Calculated properties

According to r2SCAN+rVV10, perovskite LaGaO3 (stress-free, space group Pnma) (remark: not checked against measurements) has a mean bond distance around La of 2.592 Å, an effective coordination number (ECoN) of La of 8.6, a mean bond distance around Ga of 1.977 Å and an effective coordination number (ECoN) of Ga of 6.